{"formula": "C5H5CuIN3O2", "sg": "#14", "xc": "r²SCAN+rVV10", "mean Bader basin volume (Cu) [Å³]": 14.2, "mean Bader basin volume (C) [Å³]": 8.9, "mean Bader basin volume (O) [Å³]": 16.4, "mean Bader basin volume (N) [Å³]": 11.8, "mean Bader basin volume (H) [Å³]": 4.7, "mean Bader basin volume (I) [Å³]": 42.0}
{"formula": "struvite-type KMgAsO4·6H2O", "xc": "r²SCAN+rVV10", "mean Bader basin volume (K) [Å³]": 22.2, "mean Bader basin volume (Mg) [Å³]": 4.7, "mean Bader basin volume (H) [Å³]": 1.8, "mean Bader basin volume (As) [Å³]": 8.0, "mean Bader basin volume (O) [Å³]": 18.2}
{"formula": "Hf6PtIn2", "sg": "#189", "xc": "r2SCAN", "mean Bader basin volume (Hf) [Å³]": 18.5, "mean Bader basin volume (Pt) [Å³]": 27.2, "mean Bader basin volume (In) [Å³]": 27.2}
{"formula": "YCu2Au4Al", "sg": "#166", "xc": "r2SCAN", "mean Bader basin volume (Y) [Å³]": 14.9, "mean Bader basin volume (Cu) [Å³]": 12.7, "mean Bader basin volume (Au) [Å³]": 23.2, "mean Bader basin volume (Al) [Å³]": 6.3}
{"formula": "HfMn4B2", "sg": "#65", "xc": "r2SCAN", "mean Bader basin volume (Hf) [Å³]": 12.3, "mean Bader basin volume (Mn) [Å³]": 11.5, "mean Bader basin volume (B) [Å³]": 10.9}
{"formula": "Ba2Nb5O9", "sg": "#123", "xc": "r2SCAN", "mean Bader basin volume (Ba) [Å³]": 21.8, "mean Bader basin volume (Nb) [Å³]": 12.0, "mean Bader basin volume (O) [Å³]": 12.3}
{"formula": "BaRhCu", "sg": "#187", "xc": "r2SCAN", "mean Bader basin volume (Ba) [Å³]": 26.5, "mean Bader basin volume (Rh) [Å³]": 26.2, "mean Bader basin volume (Cu) [Å³]": 19.1}
{"formula": "SrCa5S6", "sg": "#12", "xc": "r2SCAN", "mean Bader basin volume (Sr) [Å³]": 17.9, "mean Bader basin volume (Ca) [Å³]": 13.5, "mean Bader basin volume (S) [Å³]": 33.5}
{"formula": "FeRh5Ga2", "sg": "#139", "xc": "r2SCAN", "mean Bader basin volume (Fe) [Å³]": 10.4, "mean Bader basin volume (Rh) [Å³]": 15.5, "mean Bader basin volume (Ga) [Å³]": 10.5}
{"formula": "Fe2WGa", "sg": "#225", "xc": "r2SCAN", "mean Bader basin volume (Fe) [Å³]": 11.6, "mean Bader basin volume (W) [Å³]": 15.7, "mean Bader basin volume (Ga) [Å³]": 12.4}
{"formula": "Rb2BaCdBi2", "sg": "#26", "xc": "r²SCAN+rVV10", "mean Bader basin volume (Rb) [Å³]": 31.4, "mean Bader basin volume (Ba) [Å³]": 30.7, "mean Bader basin volume (Cd) [Å³]": 29.7, "mean Bader basin volume (Bi) [Å³]": 54.8}
{"formula": "Y2Pd3Al5", "sg": "#36", "xc": "r2SCAN", "mean Bader basin volume (Y) [Å³]": 15.3, "mean Bader basin volume (Pd) [Å³]": 30.2, "mean Bader basin volume (Al) [Å³]": 12.0}
{"formula": "AlAtBr6", "sg": "#4", "xc": "r²SCAN+rVV10", "mean Bader basin volume (Al) [Å³]": 5.3, "mean Bader basin volume (At) [Å³]": 33.0, "mean Bader basin volume (Br) [Å³]": 38.9}
{"formula": "Pd2Pt3Ga2", "sg": "#12", "xc": "r2SCAN", "mean Bader basin volume (Pd) [Å³]": 16.0, "mean Bader basin volume (Pt) [Å³]": 17.8, "mean Bader basin volume (Ga) [Å³]": 10.6}
{"formula": "Sc4Rh2PdZn", "sg": "#166", "xc": "r2SCAN", "mean Bader basin volume (Sc) [Å³]": 10.8, "mean Bader basin volume (Rh) [Å³]": 26.1, "mean Bader basin volume (Pd) [Å³]": 23.5, "mean Bader basin volume (Zn) [Å³]": 19.9}
{"formula": "hexagonal Li2O2", "xc": "r2SCAN", "mean Bader basin volume (Li) [Å³]": 2.8, "mean Bader basin volume (O) [Å³]": 13.1}
{"formula": "SrGa2(P2O7)2", "sg": "P-1", "xc": "r2SCAN", "mean Bader basin volume (Sr) [Å³]": 17.9, "mean Bader basin volume (Ga) [Å³]": 6.7, "mean Bader basin volume (P) [Å³]": 2.7, "mean Bader basin volume (O) [Å³]": 14.7}
{"formula": "YIrGa5", "sg": "#123", "xc": "r2SCAN", "mean Bader basin volume (Y) [Å³]": 14.9, "mean Bader basin volume (Ir) [Å³]": 22.7, "mean Bader basin volume (Ga) [Å³]": 17.8}
{"formula": "Ti8PdAg3", "sg": "#123", "xc": "r2SCAN", "mean Bader basin volume (Ti) [Å³]": 13.7, "mean Bader basin volume (Pd) [Å³]": 20.8, "mean Bader basin volume (Ag) [Å³]": 21.9}
{"formula": "CaAgZnCl5", "sg": "#15", "xc": "r²SCAN+rVV10", "mean Bader basin volume (Ag) [Å³]": 23.0, "mean Bader basin volume (Ca) [Å³]": 13.3, "mean Bader basin volume (Zn) [Å³]": 12.5, "mean Bader basin volume (Cl) [Å³]": 31.4}
{"formula": "Y2Zn2In", "sg": "#65", "xc": "r2SCAN", "mean Bader basin volume (Y) [Å³]": 17.5, "mean Bader basin volume (Zn) [Å³]": 22.0, "mean Bader basin volume (In) [Å³]": 33.7}
{"formula": "Y4Co3C5", "sg": "#12", "xc": "r2SCAN", "mean Bader basin volume (Y) [Å³]": 15.2, "mean Bader basin volume (Co) [Å³]": 16.8, "mean Bader basin volume (C) [Å³]": 13.2}
{"formula": "Cs2TlInCl4", "sg": "#10", "xc": "r²SCAN+rVV10", "mean Bader basin volume (Cs) [Å³]": 38.9, "mean Bader basin volume (Tl) [Å³]": 33.4, "mean Bader basin volume (In) [Å³]": 32.7, "mean Bader basin volume (Cl) [Å³]": 36.0}
{"formula": "Y2Ir3ZnGa4", "sg": "#115", "xc": "r2SCAN", "mean Bader basin volume (Y) [Å³]": 15.3, "mean Bader basin volume (Ir) [Å³]": 25.1, "mean Bader basin volume (Zn) [Å³]": 14.3, "mean Bader basin volume (Ga) [Å³]": 14.6}